When the (1 0 1) surface plane of Hf2Zr2C3 [#12] is calculated with DFT-r2SCAN, the surface energy is 1.95 J/m2.
When the (111) surface of GaGe2Sb [I-42d] is calculated with r²SCAN+rVV10, the surface energy is 0.90 J/m2.